compound; symmetry; method; result
ordered Ta1.5Nb1.5Ir; Pmm2, #25; r²SCAN; "elastic tensor component C44 93.3 GPa; elastic tensor component C55 97.3 GPa; elastic tensor component C66 95.5 GPa"
Ti11Se4; C2/m, #12; r²SCAN; elastic tensor component C46 -2.2 GPa
Nb2La3N6; I4/mmm, #139; r²SCAN; "elastic tensor component C11 273 GPa; elastic tensor component C12 140 GPa; elastic tensor component C13 98.7 GPa; elastic tensor component C33 268 GPa; elastic tensor component C44 71.1 GPa; elastic tensor component C66 127 GPa"
Mo2NbTi8; C2/m, #12; r²SCAN; "elastic tensor component C44 38.1 GPa; elastic tensor component C55 27.9 GPa; elastic tensor component C66 28.5 GPa; elastic tensor component C15 -3.9 GPa; elastic tensor component C25 -4.8 GPa; elastic tensor component C35 2.8 GPa"